First-principles data

crystal  space group  theory  remark  theoretical E_gap with SO coupling [eV]
monoclinic BiSb5  Cc  HSE06  -  0.00
TbPdSb2  P4/nmm  r2SCAN  4f levels left out  0.00
orthorhombic Ti6GaSn  Amm2  r2SCAN  -  0.00
rhombohedral BiCoS2  R-3m  r2SCAN  -  0.00
monoclinic La6Rh3Sn  P21/m  r2SCAN  -  0.00
La2Rh3IrGe4  P-4m2  r2SCAN  -  0.00
trigonal HfCu2As2  P-3m1  r2SCAN  -  0.00
orthorhombic Zr2IrSi2  Immm  r2SCAN  -  0.00
orthorhombic Hf6MnRh5  Immm  r2SCAN  -  0.00
orthorhombic ErPtGe2  Immm  r2SCAN  4f levels left out  0.00
trigonal Sb2Se  P-3m1  HSE06  -  0.07
triclinic RbCmCl4  P-1  r2SCAN+rVV10  -  3.67
hexagonal HfPdSn  P63mc  r2SCAN  -  0.00
monoclinic Sr2CaPaO6  P21/c  r2SCAN  -  0.00
orthorhombic Y3Pt5  Cmmm  r2SCAN  -  0.00
Y5SiBi4  I4/m  r2SCAN+rVV10  -  0.00
orthorhombic RbMnUTe5  Pmma  r2SCAN+rVV10  -  0.00
tetragonal MnCuAu  I4mm  r2SCAN  -  0.00
CoRh6Pt5  Immm  r2SCAN  -  0.00
triclinic Zr6PtO  P-1  r2SCAN  -  0.00
NiAu  P4/nmm  r2SCAN  -  0.00
orthorhombic Fe3Ta2S8  Pbam  r2SCAN  -  0.00
monoclinic Mg5ZnCl12  C2/m  HSE06  -  6.50
tetragonal Fe2Pd9Sb  P4/mmm  r2SCAN  -  0.00